First-principles data

We ran HSE06-D3(BJ)//r2SCAN+rVV10 on the etch step (*Si)2(*SiH)SiH + H2O2(g) → (*Si)2SiH(OH) + *SiH(OH) (H2O2 breaking the Si-Si dimer bond) on Si(100)-(2×1), with one H on each dimer atom (1.18 nm² cell) (remark: r2SCAN+rVV10 missed its lab check on barriers; a higher saddle may lie on the way; a lower path may exist; other bonds change too; the etchant has already bound at the start; the saddle may be that of another motion) and found that its activation barrier (from an intermediate) is 1.98 eV and its transition-state energy (relative to the separated reactants) is 1.11 eV.

When the etch step (*N)2(*NH)Si(CF3) + H2O(g) → (*N)2Si(CF3)(OH) + *NH2 (H2O breaking the Si-N back bond (to *NH)) on Si₃N₄(0001) (β phase) covered by NH₂ at 6.0 per nm² and NH at 6.0 per nm² (surface unit cell of 1.50 nm²) is calculated with rev-vdW-DF2//r2SCAN+rVV10 (remark: r2SCAN+rVV10 missed its lab check on barriers), the activation barrier (from the adsorbed state) is 2.18 eV, the transition-state energy (relative to the separated reactants) is 1.76 eV and the reverse barrier (from an intermediate) is 0.62 eV.